Calculated properties

SevenNet-l3i5 (machine-learned potential) gives Sc2O2Se (space group P-3m1) (-3% uniaxial strain along [0001]) (remark: without LO-TO splitting) a highest Γ-point phonon frequency of 495 cm⁻¹.
DFT-HSE06 predicts that MgHfZnGa (space group Pmmm, #47) (+2.25% (010) biaxial strain) (remark: without LO-TO splitting) has a highest Γ-point phonon frequency of 285 cm⁻¹.